Simulation summary

[RuO₂(H₂O)₄]²⁺ = [RuO₂(OH)(H₂O)₂]⁺ + H₂O + H⁺ (aqueous) was studied in ωB97M-V/SMD//B3LYP-D4 with no outer waters and a literature proton hydration energy (remark: this method missed its lab check; the method's mean absolute error on like measurements is 4.1 log units; a closed shell was kept, though an open one is lower), where its pKa at 25 °C equals -13.0 and its standard Gibbs energy of reaction at 25 °C equals -74.2 kJ/mol.

Within PBE0-D3(BJ)/SMD//B3LYP-D4 with no outer waters and a literature proton hydration energy, the reaction [V(OH)(H₂O)₅]²⁺ ⇌ [V(OH)₂(H₂O)₄]⁺ + H⁺ in aqueous solution (remark: the same calculation in ωB97M-V/SMD missed its lab check; the method's mean absolute error on like measurements is 4.1 log units) is found to have a pKa at 25 °C of 2.2.